Simulation summary

| crystal | space group | functional | E_mix (ref. AgPbTeF and LiPbTeF, both P4/nmm) [meV atom⁻¹] |
|---|---|---|---|
| LiAg3Pb4Te4F4 | I-42m | PBEsol | -3.720 |